First-principles data

crystal, case, method, remark, harmonic frequency [1/cm]
amorphous InGaZnO4 with 6.9 OH per nm², "band of the In-O stretch of OH bonded to Ga and In (mixed with the skeletal bend at OH bonded to Ga and In; skeletal bend at Mo bonded to Cl and four O; one mode per cell) at the reacting site before the step O-H* + O-MoO2Cl* → (O)2MoO2* + HCl (earlier: MoO2Cl2 binds at O-H and loses Cl as HCl), 1.2 nm² cell", rev-vdW-DF2, "such values missed their lab check in r2SCAN+rVV10; one small patch, and a learned potential made the glass; less sure, as it couples to atoms that were held", 396